Computed values

crystal, case, method, remark, result
GaN(10-10) surface passivated with one fluorine atom on every top-layer gallium and one hydrogen atom on every top-layer nitrogen, "etch step *GaF + HCl(g) → *GaF-Cl + H (on 1 N) (HCl splitting its H-Cl bond), in-plane cell area of 0.99 nm²", transition-state theory on RPBE//r2SCAN+rVV10, not checked against measurements, log₁₀ of the barrier-crossing rate (s⁻¹ per free site) from the gas phase at 25 °C and 1 Torr -45.8; log₁₀ of the barrier-crossing rate (s⁻¹ per free site) from the gas phase at 250 °C and 1 Torr -25.1; log₁₀ of the barrier-crossing rate (s⁻¹ per free site) from the gas phase at 600 °C and 1 Torr -14.0
clean AlN(10-10), "reaction N2H4(g) → NH2* + NH2* (dissociative adsorption; NH2 goes to the Al atom and NH2 to the N atom) at two top atoms that face each other across a trough (bare Al and bare N), 1.23 nm² cell", transition-state theory on rev-vdW-DF2//r2SCAN+rVV10, r2SCAN+rVV10 missed its lab check on barriers, log10 of the barrier-crossing rate in s⁻¹ per vacant site from the gas phase at 1100 °C and 1 Torr 3.7; log10 of the barrier-crossing rate in s⁻¹ per vacant site from the gas phase at 1350 °C and 1 Torr 3.7; log10 of the barrier-crossing rate in s⁻¹ per vacant site from the gas phase at 1600 °C and 1 Torr 3.7; log10(kf/s⁻¹) at 1100 °C starting from the adsorbed pre-reaction complex 6.6; log10(kf/s⁻¹) at 1350 °C starting from the adsorbed pre-reaction complex 8.0; log10(kf/s⁻¹) at 1600 °C starting from the adsorbed pre-reaction complex 9.0